ZrNiAl-type LaPtSn by r²SCAN+rVV10 -> formation energy per atom -1.17 eV atom⁻¹
La3Hg (P63/mmc) by DFT-PBEsol -> formation energy per atom -0.25 eV atom⁻¹
tetragonal BaNd<sub>2</sub>Mn<sub>2</sub>O<sub>7</sub> (I4/mmm) by DFT-r2SCAN -> formation energy per atom -2.97 eV atom⁻¹
triclinic TlSeS<sub>2</sub> (P1) by r²SCAN+rVV10 -> formation energy per atom -0.11 eV atom⁻¹
orthorhombic K<sub>2</sub>Zn<sub>4</sub>Mn<sub>2</sub>Si<sub>4</sub>O<sub>15</sub> (Imm2) by DFT-HSE06 -> formation energy per atom -2.31 eV atom⁻¹
monoclinic Ba<sub>16</sub>AgCu<sub>15</sub>O<sub>24</sub> (Cm) by r²SCANh -> formation energy per atom -1.84 eV atom⁻¹
triclinic Ag<sub>8</sub>Mg<sub>3</sub>Ga<sub>4</sub>NbF<sub>28</sub> (P1) by DFT-r2SCAN -> formation energy per atom -2.50 eV atom⁻¹
La16Ga15SbO48 (R-3) by DFT-HSE06 -> formation energy per atom -2.74 eV atom⁻¹
monoclinic CsEuAsS3 (#14) by r²SCAN+rVV10 -> formation energy per atom -1.38 eV atom⁻¹
Ti2NbSn (Fm-3m) by DFT-r2SCAN -> formation energy per atom -0.29 eV atom⁻¹
Ag3Au3In (P63/m) by DFT-r2SCAN -> formation energy per atom -0.08 eV atom⁻¹
tetragonal ZnBeS<sub>2</sub> (I-42d) by DFT-r2SCAN -> formation energy per atom -1.09 eV atom⁻¹
rhombohedral Fe<sub>5</sub>Co<sub>4</sub>Ge (R-3m) by DFT-r2SCAN -> formation energy per atom -0.18 eV atom⁻¹
tetragonal In<sub>31</sub>RuO<sub>32</sub> (I4mm) by DFT-r2SCAN -> formation energy per atom -1.49 eV atom⁻¹
Sr2La2MgTi3O12 (P1) by DFT-HSE06 -> formation energy per atom -3.32 eV atom⁻¹
orthorhombic Ba<sub>2</sub>MgAsP (Cmc2<sub>1</sub>) by DFT-r2SCAN -> formation energy per atom -1.23 eV atom⁻¹